DFT results

| Crystal | System | Method | Remark | Initial-state contribution to the defect-induced O 1s binding-energy shift ΔE_B of an individual atom 3.5 Å from the defect center (algebraically 2nd highest of 3 distinct shifts at that distance) [eV] | Initial-state O 1s binding-energy shift caused by the defect (mean over 2 atoms 3.5 Å from the defect's centre, the highest in value of 3 sorts there) [eV] | Defect-induced Hf 4f BE shift in the initial-state approximation (one atom, 3.6 Å from the defect center) [eV] |
|---|---|---|---|---|---|---|
| m-HfO2(010) between Pt(111) electrodes | Si on Hf's site (3.2 Å into the monoclinic HfO2(010) from the electrode's outer plane; nearest its centre are Si at 0.0 Å, O at 1.7 Å and O at 1.7 Å) in a stack | PBEsol on r²SCAN geometries | atoms' shifts narrowly missed their lab check; one small model of the interface; atoms move off their sites | -0.03 | 0.12 | 0.05 |